Calculated properties

Calculations on VRb2Cl3F (space group Immm) with r2SCAN+U+rVV10 yield an effective mass of electrons along the crystallographic b axis of 0.50 m0, a me* along c of 35 m0 and an electron effective mass me* along the a direction of 47 m0.
With r²SCAN, we obtain for the 119Sn Mössbauer spectrum of Na8SnP4 (space group Fd-3m) an isomer shift at Sn nuclei (CaSnO3 or SnO2 standard) of 1.54 mm/s and a quadrupolar splitting for Sn of 0.00 mm/s.
Calculations on intermetallic Hf2Ni2InBi (space group I-42d) with r²SCAN yield a K/μ of 1.69, a vl of 4.45 km/s, a transverse acoustic velocity of 2.56 km/s, a mean sound velocity vm of 2.84 km/s, a Debye temperature (ΘD) of 315 K and a κL,min of 0.74 W/(m K).
Calculations on V6MnNi (space group P4/mmm) with r²SCAN yield a volume of 12.6 Å³ per atom.
With r²SCAN, we obtain for titanium pyroarsenate (space group P21/c) a heat of formation of -1.90 eV/atom.
With r²SCAN, we obtain for intermetallic Ca2ScPd4Sn3 (space group P-4m2) an electronic DOS at the Fermi energy of 0.46 per eV per atom.
Calculations on intermetallic Ba3In4Sn2 (space group C2/m) with r²SCAN yield a Drude plasma frequency of 2.02 eV, a square root of the mean-square Fermi velocity of 4.03 ×10⁵ m/s, a ρ0λ product of 51.4 ×10⁻¹⁶ Ω m², a minimum plasma frequency of 1.62 eV, a largest principal plasma frequency of 2.19 eV and a ρλ product along the best axis of 42.0 ×10⁻¹⁶ Ω m².
Calculations on intermetallic Au4Zn4Sn (space group I4/m) with r²SCAN yield a Re(ε) at 633 nm of -29 and an optical dielectric constant (imaginary part, 633 nm) of 21.